Ru3Cr (space group P6_3/mmc)
functional: G₀W₀@r2SCAN
G0W0 quasiparticle lifetime of electrons 2 eV above the Fermi level: 6.9 fs
inelastic mean free path of electrons at 2 eV from one-shot GW: 1.8 nm
inelastic mean free path of electrons at 5 eV from one-shot GW: 1.4 nm
hot-hole lifetime at 2 eV (G0W0): 5.0 fs
hole λ_inel (2 eV, G₀W₀): 1.5 nm

LiIr3 (space group Imm2)
functional: G₀W₀@r2SCAN
G0W0 quasiparticle lifetime of electrons 2 eV above the Fermi level: 5.9 fs
inelastic mean free path of electrons at 2 eV from one-shot GW: 3.7 nm
inelastic mean free path of electrons at 5 eV from one-shot GW: 1.6 nm
hot-hole lifetime at 2 eV (G0W0): 4.0 fs
hole λ_inel (2 eV, G₀W₀): 1.4 nm